Simulation summary

Calculations on fcc metallic lead ((111) single crystal, in-plane transport perpendicular to [10-1], fully diffuse surface scattering (p = 0)) with r2SCAN + a Boltzmann size-effect model (remark: the phonons aren't converged; the lattice has imaginary phonons at 295 K in one or more functionals) yield a film resistivity ρ at t = 5 nm, T = 295 K of 26.5 μΩ·cm, a film resistivity ρ at t = 10 nm, T = 295 K of 21.9 μΩ·cm and a film resistivity ρ at t = 20 nm, T = 295 K of 19.7 μΩ·cm.
With r2SCAN+rVV10 on rescaled r2SCAN geometries, we obtain for interstitial C in TiAl (space group P4/mmm) (most stable site, C next to 2 Al and 4 Ti, C taken from diamond) (remark: not checked against measurements; run without spin, though r2SCAN would give the crystal moments) a solution energy E_sol excluding zero-point energy of -0.77 eV.
Calculations on the Ir(C2H4)(CO)3* fragmentation step giving Ir(CO)3* + C2H4* on an IrAl(110) slab with an Al/Ir mixed termination with harmonic transition-state theory on RPBE//rev-vdW-DF2 (remark: the barrier may be too low, as DFT didn't follow the whole path; the barrier may be far too high, as the path may not begin at the reactant's lowest pose) yield a log10(k_f/s⁻¹) at 200 °C of 7.9, a log10(k_f/s⁻¹) at 300 °C of 9.0, a log10(k_f/s⁻¹) at 400 °C of 9.7 and a log10(k_rev/s⁻¹) at 300 °C, per site at unit coverages of 3.5.
With optB88-vdW//r2SCAN+rVV10, we obtain for HfCl4 adsorbed on a full inhibitor layer of (dimethylamino)trimethylsilane (bound by SiMe3(NMe2) + H* → SiC3H9* + C2H7N; 0.7 per nm²) on SiOCH, modeled as methylated amorphous SiO2 with 2.8 Si-CH3 and 1.4 OH per nm² (1.45 nm² supercell) (remark: not checked against measurements; one patch of a glass that a learned potential made; the slab may have a lower form) an E_ads of the molecule (negative = bound) of -0.62 eV.
Calculations on Fe on Si's site in 4H-SiC (space group P63mc) (4H polytype, charge 0, spin 2, on the hexagonal site of Si, about Cs symmetry) with DD-PBE0 on HSE06 geometries yield a net spin magnetization summed over all C sites of 0.29 electrons, a net spin magnetization summed over all Fe sites of 3.44 electrons and a net spin magnetization summed over all Si sites of 0.26 electrons.
With r2SCAN+rVV10, we obtain for a free-standing (111) film of 8 cation layers cut from polar orthorhombic (Pca21) ZrO2 (polar axis c, bare) (remark: not checked against measurements) a polar displacement in the middle of the film as a fraction of the bulk value, along the bulk displacement direction of 73 %, a size of the in-plane polar shift between the cation and anion sublattices in the middle of the film of 0.216 angstrom and a polar cation shift u_⊥ w.r.t. anions (film center, toward the + face) of 0.062 angstrom.
Calculations on the reaction O-H* + Ru(tmm)(CO)3 → O-Ru(CO)3(tmm·H)* (Ru(tmm)(CO)3 = tricarbonyl(trimethylenemethane)ruthenium) at a full inhibitor layer of (dimethylamino)trimethylsilane (bound by SiMe3(NMe2) + H* → SiC3H9* + C2H7N; 2.7 per nm²) on amorphous MoO3 with 4.1 OH per nm² (a model of molybdenum's native oxide) (1.46 nm² cell, gas at 10 Pa) with transition-state theory on r2SCAN+rVV10 (remark: not checked against measurements; a higher saddle may lie on the way; a surface atom is drawn up, over an unknown barrier; an unconfirmed saddle; one patch of a glass that a learned potential made; with estimated vibrations) yield an activation energy of the reaction from the adsorbed state, from the local Arrhenius slope at 250 °C of 1.45 eV, a log10 A (s⁻¹), reaction from the adsorbed state, 250 °C of 13.2, a log k (base 10, k in s⁻¹) for the surface reaction from the adsorbed state at 250 °C of -0.8, a log k_b (base 10, backward reaction, s⁻¹) at 250 °C of 2.8 and a log10 of the forward rate per site in s⁻¹ at 250 °C, ignoring the reverse reaction of -10.4.
With r2SCAN on r2SCAN+rVV10 geometries, we obtain for the reaction Si-C + HF → Si-F + H-C of one molecule with one Si-C bond in amorphous hydrogenated silicon carbonitride (a-SiCN:H) containing 39 at.% hydrogen (Si36N22C28H54 model) (one bond chosen as representative, 1.89 Å long, coordination 3 N + 1 C at the attacked Si and 2 H + 2 Si at the leaving C, angles to the bond at that C 107°, 110°, 115°) (remark: the same calculation in r2SCAN+rVV10 missed its lab check on reaction energies; the glass is a bond-switching model) a Δ_rE relative to the infinitely separated molecule and glass, negative if exoergic of -0.41 eV.